Calculated properties

Formula, Symmetry, Functional, Remark, Result
Cu4NiLa, P-6m2, DFT-r2SCAN, -, ⟨V_Bader⟩(La) 20.5 Å^3; ⟨V_Bader⟩(Ni) 13.8 Å^3; ⟨V_Bader⟩(Cu) 14.1 Å^3
Al8ZnPd2, C2/m, DFT-r2SCAN, "metallic, and in good metals electrons carry most of the heat", B/G ratio 1.89; vl 6.29 km s⁻¹; sound velocity vT (shear mode) 3.50 km s⁻¹; average sound velocity 3.90 km s⁻¹; Debye temperature 463 K; glass limit of κ_lat 1.2 W/m-K
Ga4CuIr2Sr, R-3m, DFT-r2SCAN, "metallic, and in good metals electrons carry most of the heat", B/G ratio 2.70; vl 3.75 km s⁻¹; sound velocity vT (shear mode) 1.87 km s⁻¹; average sound velocity 2.10 km s⁻¹; Debye temperature 238 K; glass limit of κ_lat 0.61 W/m-K
Pt3RhLa4, Pmm2, DFT-r2SCAN, -, intraband plasma frequency 4.41 eV; Fermi-surface rms average of vF 5.24 ×10⁵ m/s; ρλ 14.1 ×10⁻¹⁶ Ω m²; smallest intraband plasma frequency 3.51 eV; ħω_p (max) 4.97 eV; ρλ product along the best axis 11.3 ×10⁻¹⁶ Ω m²